Simulation summary

With G0W0 from r²SCAN, we obtain for BeCs2I4 (P21/m, no. 11) a quasi-particle gap from single-shot GW of 6.24 eV. Calculations on SnPd4Sc3 (Im-3m, no. 229) with r2SCAN yield a V/N of 17.8 Å³ per atom. Calculations on Th2C (R-3m, no. 166) with r²SCAN+rVV10 yield a ΔHf of -0.27 eV per atom. With r2SCAN, we obtain for Ba3Sb2Te6 (11-23) (R-3c, no. 167) (remark: perhaps lowered by a distortion) a surface formation energy of 0.23 J m⁻². With PBEsol, we obtain for Ta2Hf5C6O2 (P-3m1, no. 164) a ρ_calc of 12.03 g/cm3, an energy above the lowest-energy combination of other phases of 80 meV atom⁻¹ and a total DOS at the Fermi energy of 0.17 per eV per atom. Calculations on V2CrTe3 (P6322, no. 182) with r²SCAN+rVV10 (remark: the magnetic order is undecided) yield a largest site-resolved magnetic moment of 3.71 Bohr magnetons, a spontaneous magnetization of 0.09 T, a modulus of the electron spin polarization P(EF) of 100 % and a FM stabilisation energy against the most favourable competing order of -66 meV per magnetic atom. With HSE06, we obtain for SbO5As (P21/c, no. 14) a computed electronic band gap of 3.58 eV. Calculations on Rh4PdCu4Zn7Ge2 (P4/mmm) with r2SCAN yield a bulk modulus B of 162 GPa.